Simulation summary

Cd3SeTe2 (Imm2) ((010)-plane biaxial strain: -1.5%) was studied in bond-order (force field), where its E(ε) − E(0) equals 3.306 meV atom⁻¹ and its average in-plane stress (tensile positive) equals -1.132 GPa.

Within SevenNet-l3i5 (machine-learned potential), bcc Fe ((001)-plane biaxial strain: +1.5%) is found to have an E(ε) − E(0) of 1.751 meV atom⁻¹ and an average in-plane stress (tensile positive) of 1.698 GPa.

Within PET-OMat-S (machine-learned potential), GeSi2N4 (Cc) ((001)-plane biaxial strain: -2.25%) is found to have an E(ε) − E(0) of 16.50 meV atom⁻¹ and an average in-plane stress (tensile positive) of -11.67 GPa.

Sn2STe (Pm) ((010)-plane biaxial strain: -0.75%) was studied in PBEsol, where its E(ε) − E(0) equals 0.848 meV atom⁻¹ and its average in-plane stress (tensile positive) equals -0.450 GPa.

Within PET-OMat-S (machine-learned potential), Ni2Pt (P2/m) ((001)-plane biaxial strain: +1%) is found to have an E(ε) − E(0) of 3.061 meV atom⁻¹ and an average in-plane stress (tensile positive) of 3.798 GPa.

Within MACE-MPA-0 (machine-learned potential), TaScO4 (Pnc2) (+1.6% axial strain in the [001] direction) is found to have an E(ε) − E(0) of 1.488 meV atom⁻¹ and a stress along the uniaxial loading direction (positive for tension) of 2.508 GPa.

Within PBE+D3(BJ), Re2Mo2S5Se3 (Pm) (+1.6% axial strain in the [010] direction) is found to have an E(ε) − E(0) of 2.047 meV atom⁻¹ and a stress along the uniaxial loading direction (positive for tension) of 2.109 GPa.

Within Stillinger-Weber (force field), Zn3CdSe4 (P-43m) ((001)-plane biaxial strain: +0.8%) is found to have an E(ε) − E(0) of 0.945 meV atom⁻¹ and an average in-plane stress (tensile positive) of 0.788 GPa.

Within PBE, 6H-TiBaO3 (shear strain of +6.75% between the [0001] and [1-100] directions) is found to have an E(ε) − E(0) of 11.25 meV atom⁻¹ and a shear stress of 4.044 GPa.

Within CHGNet 0.3.0 (machine-learned potential), CoTa2O6 (C2/m) (-2.4% biaxial strain in the (001) plane, other dimensions held) is found to have an E(ε) − E(0) of 11.57 meV atom⁻¹ and an average in-plane stress (tensile positive) of -6.284 GPa.

Te (Pm-3m) (-2% uniaxial strain along [110]) was studied in rSCAN (remark: doubtful), where its E(ε) − E(0) equals 0.975 meV atom⁻¹.

Within rigid-ion Morse (force field), Cr2MnO4 (I4_1md) ((100)-plane biaxial strain: -1.5%) (remark: doubtful) is found to have an E(ε) − E(0) of 4.177 meV atom⁻¹ and an average in-plane stress (tensile positive) of -4.008 GPa.

CoPtGeSi (Pm) ((100)-plane biaxial strain: -1.5%) was studied in PET-OMAD-S (machine-learned potential), where its E(ε) − E(0) equals 4.831 meV atom⁻¹ and its average in-plane stress (tensile positive) equals -3.802 GPa.

SnPbO2 (R3m) ((0001)-plane biaxial strain: +3%) was studied in PBE, where its E(ε) − E(0) equals 7.835 meV atom⁻¹ and its average in-plane stress (tensile positive) equals 1.987 GPa.

GaCaGeH (P3m1) ((0001)-plane biaxial strain: -1%) was studied in PET-OMAD-S (machine-learned potential), where its E(ε) − E(0) equals 1.658 meV atom⁻¹ and its average in-plane stress (tensile positive) equals -1.575 GPa.

Within PET-OMAD-S+D3(BJ) (machine-learned potential), Hf2ZrS6 (C2/m) (+1% biaxial strain in the (001) plane, other dimensions held) is found to have an E(ε) − E(0) of 2.015 meV atom⁻¹ and an average in-plane stress (tensile positive) of 1.596 GPa.